crystal	symmetry	system	functional	remark	result
diamond cubic Si	Fd-3m	interstitial Nb, charge +1, spin 1, about C3v symmetry, nucleus: Si with 4 Si at 2.33 to 2.36 Å, 4.82 Å from the atom with the most spin, mean of 3 alike	r2SCAN on HSE06 geometries	sensitive to the k-mesh	Voronoi atomic spin population ρ 0.027 electrons
beta-Si3N4	P63/m	interstitial Ta, charge +3, spin 1, about S6 symmetry, nucleus: Si with 4 N at 1.69 to 1.78 Å, 2.86 Å from the atom with the most spin, mean of 6 alike	HSE06	-	Voronoi atomic spin population ρ 0.017 electrons; PAW-sphere s spin population of the atom 0.001 electrons; Nd↑ − Nd↓ in the atom's PAW sphere 0.004 electrons
4H-SiC	P63mc	interstitial W, 4H polytype, charge +1, spin 1/2, about C3v symmetry, nucleus: C with 4 Si at 1.88 to 1.89 Å, 5.06 Å from the atom with the most spin, mean of 3 alike	r2SCAN on HSE06 geometries	-	Voronoi atomic spin population ρ 0.006 electrons
HfO₂ (hafnium dioxide)	Pca2₁, orthorhombic	oxygen divacancy, charge +1, spin 1/2, on the O site with 3 Hf at a mean 2.10 Å and the O site with 4 Hf at a mean 2.18 Å, about C1 symmetry, nucleus: Hf with 6 O at 2.03 to 2.20 Å, 5.12 Å from the atom with the most spin	HSE06	the electron may be partly the host's own	Voronoi atomic spin population ρ 0.028 electrons; spin-up minus spin-down p occupation in the atom's PAW sphere 0.001 electrons; Nd↑ − Nd↓ in the atom's PAW sphere 0.009 electrons
Si₂N₂O (disilicon dinitride oxide)	Cmc2₁, orthorhombic	Ti-on-Si substitution, charge -2, spin 1, about C1 symmetry, nucleus: Si with 1 O at 1.64 Å and 3 N at 1.64 to 1.75 Å, 3.01 Å from the atom with the most spin	DD-PBE0 on HSE06 geometries	this charge is never the stable one; the ground state is unsure	Voronoi atomic spin population ρ 0.011 electrons
zinc-blende gallium(III) arsenide	-	complex of an As-site vacancy and H at an interstitial site, charge -1, spin 1/2, about C1 symmetry, nucleus: Ga with 1 H at 1.58 Å and 3 As at 2.44 to 2.47 Å, 3.92 Å from the atom with the most spin	r2SCAN on HSE06 geometries	this charge is never the stable one	Voronoi atomic spin population ρ 0.015 electrons
InGaZnO₄ (indium gallium zinc oxide)	P2/m, monoclinic	Mn-on-Ga substitution, Ga and Zn ordered in rows, charge +2, spin 1, about Cs symmetry, nucleus: In with 6 O at 2.13 to 2.28 Å, 3.61 Å from the atom with the most spin, mean of 2 alike	HSE06	-	Voronoi atomic spin population ρ 0.002 electrons; PAW-sphere s spin population of the atom 0.001 electrons; spin-up minus spin-down p occupation in the atom's PAW sphere 0.001 electrons; Nd↑ − Nd↓ in the atom's PAW sphere 0.001 electrons
alpha-quartz silicon dioxide	-	complex of a F-on-O substitution and a F-on-O substitution, charge -1, spin 1/2, about C1 symmetry, nucleus: F with 1 Si at 1.65 Å, part of the defect, 1.65 Å from the atom with the most spin	PBEsol on HSE06 geometries	this charge is never the stable one	Voronoi atomic spin population ρ 0.034 electrons